Crystal, Symmetry, System, Theory, Remark, Surface energy σ [J m-2]
tetragonal Ti2NbGe2(100) slab, P4/mbm, 6.8 Å thick film, HSE06, doubtful: it includes the strain energy of another functional's geometry, 2.52
B20 manganese monosilicide(001) slab, P213, 4.5 Å thick film, PET-OMat-S (machine-learned potential), -, 2.02
monoclinic Cd3Se2Te(010) slab, Cc, 3.8 Å thick film, r²SCAN, -, 0.26
hexagonal MgScGa(10-10) slab, P63/mmc, 12.3 Å thick film, PBEsol, -, 1.70